Computed values

Sc-doped polar orthorhombic HfO2 (Pca2₁) with Sc on 18.8% of cation sites and charge-compensating vacancies on 4.69% of O sites, stress-free, one quasi-random Hf26Sc6O61 cell, single domain, axis 1 the long one and 3 along the polarization as counted from fluorite; HSE (remark: not checked against measurements; the polar phase is strongly distorted; a more distorted form of the stress-free polar phase is lower); second-order elastic constant C44: 69 GPa; second-order elastic constant C55: 43 GPa; second-order elastic constant C66: 84 GPa
polar orthorhombic (Pca21) Hf0.5Zr0.5O2 with Ce on 6.25% of the cation sites, (001) film at +3% biaxial strain, one quasi-random Hf15Zr15Ce2O64 cell, single domain, axis 1 the long one and 3 along the polarization as counted from fluorite; r²SCAN (remark: not checked against measurements); second-order elastic constant C44: 76 GPa; second-order elastic constant C55: 22 GPa; second-order elastic constant C66: 72 GPa
polar orthorhombic (Pca21) Hf0.5Zr0.5O2 with Ce on 9.38% of the cation sites, stress-free, one quasi-random Zr15Hf14Ce3O64 cell, single domain, axis 1 the long one and 3 along the polarization as counted from fluorite; r2SCAN+rVV10 (remark: not checked against measurements); second-order elastic constant C44: 87 GPa; second-order elastic constant C55: 86 GPa; second-order elastic constant C66: 122 GPa
polar Pca2₁ phase of Hf0.5Zr0.5O2 with 6.25 cat.% Y and F on 3.12% of anion sites, stress-free, one quasi-random Hf15Zr15Y2O62F2 cell, single domain, axis 1 the long one and 3 along the polarization as counted from fluorite; HSE (remark: not checked against measurements); second-order elastic constant C44: 91 GPa; second-order elastic constant C55: 82 GPa; second-order elastic constant C66: 121 GPa
cation-codoped polar orthorhombic ZrO2 containing Y (3.12% of cation sites) and Nb (3.12% of cation sites), stress-free, one quasi-random Zr30YNbO64 cell, single domain, axis 1 the long one and 3 along the polarization as counted from fluorite; LDA (remark: not checked against measurements); second-order elastic constant C44: 86 GPa; second-order elastic constant C55: 92 GPa; second-order elastic constant C66: 129 GPa
polar orthorhombic (Pca21) HfO2 with Mg on 3.12% of the cation sites and compensating vacancies on 1.56% of the O sites, (111) film at 0% biaxial strain, one quasi-random Hf31MgO63 cell, single domain, axis 1 the long one and 3 along the polarization as counted from fluorite; GGA-PBEsol (remark: not checked against measurements); second-order elastic constant C44: 85 GPa; second-order elastic constant C55: 83 GPa; second-order elastic constant C66: 121 GPa
Ba-doped polar orthorhombic ZrO2 (Pca2₁) with Ba on 3.12% of cation sites and charge-compensating vacancies on 1.56% of O sites, (001) film at +1% biaxial strain, one quasi-random Zr31BaO63 cell, single domain, axis 1 the long one and 3 along the polarization as counted from fluorite; GGA-PBEsol (remark: not checked against measurements); second-order elastic constant C44: 77 GPa; second-order elastic constant C55: 70 GPa; second-order elastic constant C66: 98 GPa
polar orthorhombic (Pca21) Hf0.5Zr0.5O2 with Ti on 6.25% of the cation sites, stress-free, one quasi-random Hf15Zr15Ti2O64 cell, single domain, axis 1 the long one and 3 along the polarization as counted from fluorite; HSE (remark: not checked against measurements); second-order elastic constant C44: 89 GPa; second-order elastic constant C55: 71 GPa; second-order elastic constant C66: 119 GPa
Mg-doped polar orthorhombic Hf0.5Zr0.5O2 (Pca2₁) with Mg on 9.38% of cation sites and charge-compensating vacancies on 4.69% of O sites, stress-free, one quasi-random Zr15Hf14Mg3O61 cell, single domain, axis 1 the long one and 3 along the polarization as counted from fluorite; HSE (remark: not checked against measurements); second-order elastic constant C44: 64 GPa; second-order elastic constant C55: 56 GPa; second-order elastic constant C66: 84 GPa
polar orthorhombic (Pca21) HfO2 with Ba on 6.25% of the cation sites and compensating vacancies on 3.12% of the O sites, (001) film at +2% biaxial strain, one quasi-random Hf30Ba2O62 cell, single domain, axis 1 the long one and 3 along the polarization as counted from fluorite; GGA-PBEsol (remark: not checked against measurements); second-order elastic constant C44: 76 GPa; second-order elastic constant C55: 53 GPa; second-order elastic constant C66: 77 GPa
Fe-doped polar orthorhombic HfO2 (Pca2₁) with Fe on 18.8% of cation sites and charge-compensating vacancies on 4.69% of O sites, stress-free, one quasi-random Hf26Fe6O61 cell, single domain, axis 1 the long one and 3 along the polarization as counted from fluorite; r2SCAN+rVV10 (remark: not checked against measurements); second-order elastic constant C44: 68 GPa; second-order elastic constant C55: 54 GPa; second-order elastic constant C66: 98 GPa
Be-doped polar orthorhombic ZrO2 (Pca2₁) with Be on 3.12% of cation sites and charge-compensating vacancies on 1.56% of O sites, stress-free, one quasi-random Zr31BeO63 cell, single domain, axis 1 the long one and 3 along the polarization as counted from fluorite; HSE (remark: not checked against measurements); second-order elastic constant C44: 80 GPa; second-order elastic constant C55: 55 GPa; second-order elastic constant C66: 107 GPa
Sc-doped polar orthorhombic Hf0.5Zr0.5O2 (Pca2₁) with Sc on 6.25% of cation sites and charge-compensating vacancies on 1.56% of O sites, stress-free, one quasi-random Hf15Zr15Sc2O63 cell, single domain, axis 1 the long one and 3 along the polarization as counted from fluorite; r2SCAN+rVV10 (remark: not checked against measurements); second-order elastic constant C44: 86 GPa; second-order elastic constant C55: 86 GPa; second-order elastic constant C66: 122 GPa
cation-codoped polar orthorhombic HfO2 containing Ca (3.12% of cation sites) and Nb (6.25% of cation sites), stress-free, one quasi-random Hf29Nb2CaO64 cell, single domain, axis 1 the long one and 3 along the polarization as counted from fluorite; r²SCAN (remark: not checked against measurements); second-order elastic constant C44: 93 GPa; second-order elastic constant C55: 89 GPa; second-order elastic constant C66: 132 GPa
cation-codoped polar orthorhombic HfO2 containing In (12.5% of cation sites) and Ta (12.5% of cation sites), stress-free, one quasi-random Hf24In4Ta4O64 cell, single domain, axis 1 the long one and 3 along the polarization as counted from fluorite; LDA (remark: not checked against measurements); second-order elastic constant C44: 92 GPa; second-order elastic constant C55: 92 GPa; second-order elastic constant C66: 132 GPa
polar orthorhombic (Pca21) HfO2 with Cd on 6.25% of the cation sites and compensating vacancies on 3.12% of the O sites, stress-free, one quasi-random Hf30Cd2O62 cell, single domain, axis 1 the long one and 3 along the polarization as counted from fluorite; GGA-PBEsol (remark: not checked against measurements); second-order elastic constant C44: 79 GPa; second-order elastic constant C55: 78 GPa; second-order elastic constant C66: 110 GPa
Lu-doped polar orthorhombic Hf0.5Zr0.5O2 (Pca2₁) with Lu on 18.8% of cation sites and charge-compensating vacancies on 4.69% of O sites, stress-free, one quasi-random Hf13Zr13Lu6O61 cell, single domain, axis 1 the long one and 3 along the polarization as counted from fluorite; GGA-PBEsol (remark: not checked against measurements; the polar phase is strongly distorted); second-order elastic constant C44: 66 GPa; second-order elastic constant C55: 60 GPa; second-order elastic constant C66: 83 GPa
polar orthorhombic (Pca21) Hf0.5Zr0.5O2 with Ce on 12.5% of the cation sites, (001) film at -2% biaxial strain, one quasi-random Hf14Zr14Ce4O64 cell, single domain, axis 1 the long one and 3 along the polarization as counted from fluorite; GGA-PBEsol (remark: not checked against measurements); second-order elastic constant C44: 83 GPa; second-order elastic constant C55: 86 GPa; second-order elastic constant C66: 127 GPa
polar orthorhombic (Pca21) HfO2 with Ce on 12.5% of the cation sites, (111) film at -2% biaxial strain, one quasi-random Hf28Ce4O64 cell, single domain, axis 1 the long one and 3 along the polarization as counted from fluorite; r²SCAN (remark: not checked against measurements); second-order elastic constant C44: 90 GPa; second-order elastic constant C55: 87 GPa; second-order elastic constant C66: 127 GPa
La-doped polar orthorhombic Hf0.5Zr0.5O2 (Pca2₁) with La on 12.5% of cation sites and charge-compensating vacancies on 3.12% of O sites, stress-free, one quasi-random Hf14Zr14La4O62 cell, single domain, axis 1 the long one and 3 along the polarization as counted from fluorite; r2SCAN+rVV10 (remark: not checked against measurements); second-order elastic constant C44: 68 GPa; second-order elastic constant C55: 59 GPa; second-order elastic constant C66: 80 GPa
polar orthorhombic (Pca21) Hf0.5Zr0.5O2 with Ti on 6.25% of the cation sites, (001) film at 0% biaxial strain, one quasi-random Hf15Zr15Ti2O64 cell, single domain, axis 1 the long one and 3 along the polarization as counted from fluorite; r²SCAN (remark: not checked against measurements); second-order elastic constant C44: 87 GPa; second-order elastic constant C55: 74 GPa; second-order elastic constant C66: 121 GPa
polar orthorhombic (Pca21) Hf0.5Zr0.5O2 with Ga on 6.25% of the cation sites and compensating vacancies on 1.56% of the O sites, (111) film at +2% biaxial strain, one quasi-random Hf15Zr15Ga2O63 cell, single domain, axis 1 the long one and 3 along the polarization as counted from fluorite; r2SCAN+rVV10 (remark: not checked against measurements); second-order elastic constant C44: 74 GPa; second-order elastic constant C55: 42 GPa; second-order elastic constant C66: 94 GPa
cation-codoped polar orthorhombic HfO2 containing Ba (3.12% of cation sites) and Nb (6.25% of cation sites), stress-free, one quasi-random Hf29Nb2BaO64 cell, single domain, axis 1 the long one and 3 along the polarization as counted from fluorite; r²SCAN (remark: not checked against measurements); second-order elastic constant C44: 89 GPa; second-order elastic constant C55: 84 GPa; second-order elastic constant C66: 125 GPa
polar orthorhombic (Pca21) ZrO2 with Sn on 12.5% of the cation sites, stress-free, one quasi-random Zr28Sn4O64 cell, single domain, axis 1 the long one and 3 along the polarization as counted from fluorite; r²SCAN (remark: not checked against measurements); second-order elastic constant C44: 83 GPa; second-order elastic constant C55: 62 GPa; second-order elastic constant C66: 109 GPa